Crystal; Space group; Case; Functional; Remark; Result
Ti3Te5Se; R3; -; rVV10; -; density of states within about 0.2 eV of the Fermi level 0.496 states/eV per atom
Cd4SSe3; Pmn21; at 4.5 GPa; HSE06; without LO-TO splitting; top optical phonon 296 cm⁻¹